DFT results

According to PET-OMat-S (machine-learned potential), a neutral Ge vacancy (site 1 of 3) in monoclinic ordered Si0.5Ge0.5 [P2_1/m, monoclinic] (48-atom cell, Ge-rich) has a defect formation enthalpy ΔHf of 3.47 eV.